Calculated properties

crystal; space group; system; functional; remark; result; experimental value
PdNi; R-3m; -; PBE; -; "density of states within about 0.2 eV of the Fermi level 1.625 states/eV per atom; mean Fermi velocity 2.797 10⁵ m/s; spin polarisation near the Fermi level -77.76 %; largest spin moment on one atom 0.803 μB"; -
NbWAs2P2; Cm; +1.5% uniaxial strain along [001]; r2SCAN; -; "density of states within about 0.2 eV of the Fermi level 0.444 states/eV per atom; energy relative to the unstrained cell 2.253 meV/atom; uniaxial stress, positive in tension 2.994 GPa"; -
face-centered cubic Au; -; -; PBE; -; "density of states within about 0.2 eV of the Fermi level 0.293 states/eV per atom; mean Fermi velocity 13.22 10⁵ m/s; shear modulus (Hill average) 18.21 GPa; Young's modulus (Hill average) 52.37 GPa; elastic constant C11 154.2 GPa; elastic constant C12 132.9 GPa"; shear modulus = 28 GPa (fcc, polycrystal), Young's modulus = 80 GPa (fcc, 298 K), C11 = 186 GPa (fcc, single crystal, 298 K), C12 = 157 GPa (fcc)
CrTaNbC₃; P3m1; -; MS2; -; "density of states within about 0.2 eV of the Fermi level 0.223 states/eV per atom; spin polarisation near the Fermi level -34.95 %; largest spin moment on one atom 1.957 μB"; -
hexagonal close-packed Ta; -; -; PBE; -; "density of states within about 0.2 eV of the Fermi level 1.289 states/eV per atom; mean Fermi velocity 4.809 10⁵ m/s"; -
Cu₂In₃Sn; Amm2; -; SCAN; -; density of states within about 0.2 eV of the Fermi level 0.355 states/eV per atom; -
CaCo₂Ge₂; I4/mmm; -; PBEsol; -; "density of states within about 0.2 eV of the Fermi level 0.451 states/eV per atom; Drude plasma energy (mean over directions) 3.756 eV; Drude plasma energy (in the basal plane) 3.311 eV; Drude plasma energy (along c) 4.516 eV; resistivity times mean free path, ρλ (mean over directions) 16.77 10⁻¹⁶ Ω m²; resistivity times mean free path, ρλ (in the basal plane) 19.32 10⁻¹⁶ Ω m²"; -
AgNi; P4/mmm; -; LDA (VWN); -; "density of states within about 0.2 eV of the Fermi level 1.491 states/eV per atom; mean Fermi velocity 2.506 10⁵ m/s; spin polarisation near the Fermi level -49.32 %; largest spin moment on one atom 0.259 μB"; -
FeCoNi₂; Pmmm; (001) plane strained biaxially by -3%; PBEsol; doubtful; "density of states within about 0.2 eV of the Fermi level 0.882 states/eV per atom; mean Fermi velocity 2.693 10⁵ m/s; energy relative to the unstrained cell 31.34 meV/atom"; -
CeLaRu₄; F-43m; at 12 GPa; PBE; doubtful; density of states within about 0.2 eV of the Fermi level 0.896 states/eV per atom; -
B2 RuAl; Pm-3m; -; r2SCAN; -; "density of states within about 0.2 eV of the Fermi level 0.756 states/eV per atom; mean Fermi velocity 5.795 10⁵ m/s"; -
Nb3Mo3C4; P4mm; +0.8% biaxial strain in the (001) plane; r2SCAN; -; "density of states within about 0.2 eV of the Fermi level 0.454 states/eV per atom; energy relative to the unstrained cell 2.659 meV/atom; mean in-plane stress, positive in tension 4.434 GPa"; -